We ran r²SCAN+rVV10 on Cs2LiSbCl6 (#225) and found that its density-of-states mass of conduction electrons is 2.3 m_e, its N_c at 300 K is 8.7e+19 per cm³, its energy offset of the second conduction band from the first is 0.38 eV, its hole effective mass m_h* is 1.4 m_e, its density of states effective mass of holes is 5.2 m_e and its effective density of states at the valence band edge at 300 K is 3e+20 per cm³.
When (C4H10N2)(C6H6O2) (#2) is calculated with r²SCAN+rVV10, the Bader volume averaged over C sites is 9.1 Å3, the Bader volume averaged over H sites is 5.5 Å3, the Bader volume averaged over O sites is 15.7 Å3 and the Bader volume averaged over N sites is 11.3 Å3.
When KNiAl2(PO4)3·2H2O (#15) is calculated with r²SCAN+U, the electron occupation of the 3p subshell per potassium atom is 6.0, the occupied K 3p band center relative to the valence band maximum is -11.31 eV, the electron occupation of the 3d subshell per nickel atom is 8.2, the occupied Ni 3d band center relative to the valence band maximum is -2.00 eV, the electron occupation of the 3p subshell per aluminum atom is 0.7 and the occupied Al 3p band center relative to the valence band maximum is -5.39 eV.
When Ba2PrRuO6 (#225) is calculated with r²SCAN shifted to the HSE06 gap (remark: 4f levels left out), the long-wavelength refractive index is 2.24, the ε_∞ is 5.02, the refractive index at 589 nm is 2.37, the E_onset (direct absorption, α = 1/μm) is 2.99 eV, the calculated E_onset − E_g is 0.73 eV and the E_onset (direct absorption, α = 10/μm) is 3.08 eV.
We ran DFT-HSE06 on LiGeSbF6 (#143) and found that its calculated direct band gap is 5.51 eV, its calculated band gap with SOC is 5.19 eV and its calculated spin-orbit-corrected direct band-gap energy is 5.35 eV.
When LiCdAsS4 (#82) is calculated with r²SCAN+rVV10, the hull distance is 45 meV atom⁻¹, the energy of cohesion is 3.21 eV atom⁻¹ and the calculated density is 3.20 g/cm^3.
We ran DFT-r2SCAN on BaZn2 (#74) and found that its electric field gradient V_zz at Ba is 3.64 ×10²¹ V/m², its quadrupole asymmetry parameter for barium is 0.07, its absolute value of eQV_zz/h at the barium nucleus is 20.8 MHz, its highest nuclear quadrupole resonance frequency of barium is 10.4 MHz, its electric field gradient V_zz at Zn is -2.38 ×10²¹ V/m² and its quadrupole asymmetry parameter for zinc is 0.65.
We ran r²SCAN+U on Sr2VO(AsO4)2 (Cc) and found that its K/G is 2.05, its longitudinal sound velocity is 5.74 km s⁻¹, its shear wave velocity is 3.12 km s⁻¹, its Debye sound velocity v_D is 3.48 km s⁻¹, its characteristic Debye temperature Θ is 441 K and its minimum lattice contribution to the thermal conductivity is 1.2 W m-1 K-1.
When KFeTc2O8 (#12) is calculated with r²SCAN+U, the nearest-neighbour bond length d(Tc–O) is 1.72 angstrom, the nearest-neighbour bond length d(Fe–O) is 2.04 angstrom and the nearest-neighbour bond length d(K–O) is 2.79 angstrom.
We ran DFT-r2SCAN on NiRh3Zn2 (Cmmm) and found that its nearest-neighbour bond length d(Ni–Rh) is 2.54 angstrom and its nearest-neighbour bond length d(Rh–Zn) is 2.56 angstrom.
We ran r²SCAN+rVV10 on C8H6MoO3 (#14) and found that its calculated bandgap energy is 3.67 eV.
We ran r²SCAN+rVV10 on Cs3NaNp2Te6 (C2/m) and found that its m_h at 18° to [001] is 6.3 m_e, its m*_h,b is 6.8 m_e and its hole mass 18° off the bc-plane normal is 12 m_e.
When LaCoN3 (P-1) is calculated with DFT-r2SCAN, the elastic stiffness C45 is 7.2 GPa, the elastic stiffness C46 is -1.4 GPa and the elastic stiffness C56 is -12.4 GPa.
When Ca2FeAgN (#123) is calculated with DFT-r2SCAN, the R(450 nm) is 52 %, the R(550 nm) is 54 %, the R(633 nm) is 45 % and the R(650 nm) is 43 %.
We ran DFT-r2SCAN on MnCu4Au3 (Pmma) and found that its net spin moment is 0.00 μB per atom.
We ran r²SCAN+U on Pu(TeO3)2 (#14) and found that its electron occupation of the 5p subshell per tellurium atom is 1.9, its occupied Te 5p band center relative to the valence band maximum is -4.18 eV, its electron occupation of the 2p subshell per oxygen atom is 4.9 and its occupied O 2p band center relative to the valence band maximum is -2.64 eV.
When La2Ni3AgSb4 (#115) is calculated with DFT-r2SCAN, the imaginary part of the dielectric constant due to interband transitions at 0.5 eV is 58, the imaginary part of the dielectric constant due to interband transitions at 0.75 eV is 41, the imaginary part of the dielectric constant due to interband transitions at 1 eV is 21, the imaginary part of the dielectric constant due to interband transitions at 1.25 eV is 17, the imaginary part of the dielectric constant due to interband transitions at 1.5 eV is 20 and the imaginary part of the dielectric constant due to interband transitions at 2 eV is 18.
We ran DFT-r2SCAN on Pt7SnGe2 (#139) and found that its shear elastic modulus is 58.2 GPa, its Young's modulus of elasticity is 160 GPa, its Poisson's ratio σ is 0.37, its calculated density is 16.5 g/cm^3, its hydrostatic bulk modulus is 208 GPa and its Ranganathan–Ostoja-Starzewski anisotropy index is 0.48.
We ran DFT-r2SCAN on Tl(HF)2(AsF6) (#12) and found that its density-of-states mass of conduction electrons is 1.0 m_e, its N_c at 300 K is 2.6e+19 per cm³, its energy offset of the second conduction band from the first is 1.75 eV, its hole effective mass m_h* is 2.7 m_e, its density of states effective mass of holes is 5.8 m_e and its effective density of states at the valence band edge at 300 K is 3.5e+20 per cm³.
When Na2ZnF5 (#71) is calculated with DFT-HSE06, the calculated direct band gap is 0.48 eV.
We ran DFT-r2SCAN on Ba5Si3 (P4/ncc) and found that its net spin moment is 0.02 μB per atom.
We ran GW (G0W0@r²SCAN) on BaCu2F8 (#5) and found that its calculated direct band gap is 2.95 eV, its quasiparticle weight at the valence band maximum is 0.59, its spectral weight of the quasiparticle peak at the CBM is 0.59, its calculated band gap with SOC is 2.90 eV and its calculated spin-orbit-corrected direct band-gap energy is 2.95 eV.
We ran DFT-r2SCAN on AlTa4S8 (#194) and found that its formation energy is -1.26 eV atom⁻¹.
We ran DFT-r2SCAN on MgIrIn2 (Cmcm) and found that its DOS at E_F is 0.34 per eV per atom.